Simulation summary

r2SCAN meta-GGA run on Si2CN4 (space group Aea2), Be on C's site (remark: this charge state isn't settled) finished: beryllium Bader net charge at a total defect charge of +4 = 1.74 e, beryllium Bader net charge at a total defect charge of +3 = 1.73 e, beryllium Bader net charge at a total defect charge of 0 = 1.70 e, beryllium Bader net charge at a total defect charge of -1 = 1.69 e, beryllium Bader net charge at a total defect charge of -2 = 1.71 e